{"compound": "AgCrP₂S₆", "space_group": "#149", "method": "r2SCAN meta-GGA", "G-modulus [GPa]": 19, "modulus of elasticity [GPa]": 51}
{"compound": "Sc₂NbRu₃", "space_group": "#65", "method": "r2SCAN meta-GGA", "G-modulus [GPa]": 91, "modulus of elasticity [GPa]": 235}
{"compound": "Nb₆C₅N", "space_group": "#12", "method": "r2SCAN meta-GGA", "G-modulus [GPa]": 198, "modulus of elasticity [GPa]": 489}
{"compound": "Ni₂Be₅", "space_group": "#191", "method": "r2SCAN meta-GGA", "G-modulus [GPa]": 97.7, "modulus of elasticity [GPa]": 244}
{"compound": "CuPt-ordered InGaP2", "space_group": "R3m", "method": "r2SCAN meta-GGA", "G-modulus [GPa]": 43, "modulus of elasticity [GPa]": 108}
{"compound": "Rh₃PbSn₂", "space_group": "#189", "method": "r2SCAN meta-GGA", "G-modulus [GPa]": 67, "modulus of elasticity [GPa]": 174}
{"compound": "LaCuSbO", "space_group": "#129", "method": "r2SCAN+rVV10", "G-modulus [GPa]": 26, "modulus of elasticity [GPa]": 70}
{"compound": "BaSb₂F₁₂", "space_group": "#2", "method": "r2SCAN+rVV10", "G-modulus [GPa]": 17, "modulus of elasticity [GPa]": 43}